Calculated properties

| compound | symmetry | case | functional | remark | result |
|---|---|---|---|---|---|
| diamond-cubic Ge | - | manganese on a lattice site, at the measured lattice, charge -1, spin 2, about Cs symmetry, nucleus: Ge with 3 Ge at 2.43 to 2.44 Å and 1 Mn at 2.46 Å, 2.46 Å from the atom with the most spin | r²SCAN on HSE06 geometries | - | net spin within the atom's Voronoi cell -0.006 electrons |
| monoclinic ZrO2 | - | scandium replacing zirconium paired with scandium replacing zirconium, charge -1, spin 1/2, about C1 symmetry, nucleus: Zr with 7 O at 2.05 to 2.24 Å, 2.24 Å from the atom with the most spin | PBEsol on HSE06 geometries | this charge is never the stable one | CQ(⁹¹Zr) -31.2 MHz; net spin within the atom's Voronoi cell -0.012 electrons |
| P42/nmc tetragonal HfO2, Tm on 6.25% of cation sites, compensating O vacancies on 1.56% of O sites | - | fully relaxed Hf30Tm2O63 supercell, one special quasi-random structure | r²SCAN | not checked against measurements; the tetragonal cell has distorted in this method | min(apc, bpc, cpc) 5.078 Å; intermediate pseudocubic lattice parameter 5.099 Å; longest edge of the pseudocubic cell 5.184 Å |
| α-quartz SiO2 | - | magnesium replacing silicon paired with fluorine replacing oxygen, N↑ − N↓ equivalent to 1 μB at q = +2 and 0 μB at q = +1 | r²SCAN | it has rearranged away from the named sites; the spin is unsure; one charge would lose its carrier to a band; such values missed their lab check | effective phonon energy at charge +2, +2/+1 configuration coordinate 33 meV; reorganization energy in charge state +1, from the optimized geometry of charge state +2 1.47 eV; Huang–Rhys factor for lattice relaxation after the charge-state change +2 → +1, evaluated in charge state +1 30; effective phonon energy at charge +1, +2/+1 configuration coordinate 42 meV; emission FWHM at 0 K for electron capture in charge state +2 0.71 eV |
| (111) face of bare aluminum | - | ordered monolayer of the carboxylic acid C8H8O2 (R-COOH → RCOO* + ½ H2, R = benzyl), molecules packed at 3.63 per nm², 1 to a cell | rev-vdW-DF2 | not checked against measurements; a thicker slab binds a little more weakly | SAM formation energy per molecule vs the unfunctionalized surface and gas-phase precursor (negative if exothermic) -2.31 eV; area-normalized reaction energy with respect to the uncoated substrate and the vapor (negative values favorable) -8.4 eV/nm² |
| 4-layer stack of H-MoTe2 in AbA BcB CbC AcA stacking | - | stacking listed bottom to top, anions in uppercase | rev-vdW-DF2 | not checked against measurements; sensitive to the choice of valence shells | Eb per interface 23.21 meV/Å² |
| interstitial H near the interface of Al2O3 on cation-terminated In0.5Ga0.5As(001) | - | 7.3 Å into the In0.5Ga0.5As from interface 1, the upper cation-terminated (001) face of In0.5Ga0.5As against Al2O3, bonded to 1 As at charge +1, bonded to 1 Ga at charge -1 | TASK | one site in one model; a metastable level in HSE06; the same calculation in HSE06 missed its lab check | 0/-1 trap level above the In0.5Ga0.5As valence band edge 0.25 eV |
| gaseous SeCl(OMe) | - | name: chloro(methoxo)selenium | binary-encounter-Bethe (BEB) theory on Hartree-Fock orbitals with an ωB97M-V threshold | this method missed its lab check | maximum total ionisation cross section by electron impact 11.0 Å² |
| MoN | No. 62 | sodium diffusion via vacancies, Mo-site substitution plus Mo vacancy, b < c < a cell convention | optB86b-vdW on r²SCAN geometries | the same calculation in r2SCAN missed its lab check; the perfect host can distort, which makes this less sure; a structure wasn't relaxed in its final electronic state | activation energy of diffusion at a fixed vacancy concentration 2.72 eV |
| hydrogenated a-C containing 36 atom % H (C96H54 supercell) | - | reaction C=C + HBr → C(Br)-CH of one molecule with one C=C bond, at a representative double bond, C=C length 1.32 Å, attacked atom bonded to 3 C, far-end C bonded to 3 C making 116° and 126° with the bond | r²SCAN+rVV10 | this method missed its lab check on reaction energies; the glass is a bond-switching model | free energy change of the reaction at 25 °C with every gaseous species at 1 bar 2.50 eV; free energy change of the reaction at 400 °C with every gaseous species at 1 bar 3.13 eV; free energy change of the reaction at 900 °C with every gaseous species at 1 bar 3.96 eV |
| hydroxylated monoclinic HfO2(-111) with terminal and bridging OH densities of 2.3 and 2.3 nm⁻² respectively | - | band of the Hf-O stretch of OH bonded to two Hf (the lower in wavenumber of 2 such; one mode per cell) at the reacting site before the step O-HfCl3* + H2O → O-HfCl2(OH)* + HCl (earlier: HfCl4 binds at O-H and loses Cl as HCl), 1.3 nm² surface cell | r²SCAN+rVV10 | - | average interatomic distance in the bonds that stretch 2.146 Å; Cartesian IFC between the bonded atoms in the bond direction 6.4 eV/Å² |
| amorphous indium gallium zinc oxide with an atomic ratio of In:Ga:Zn = 2:3:1 | - | Ga atom (bonded to 4 O at 1.78 to 1.89 Å), non-defective cell, melt-quench realization 5 | LAK on r²SCAN geometries | such values missed their lab check; a learned potential made the glass | ⁷¹Ga quadrupole coupling constant (C_Q) -19.6 MHz |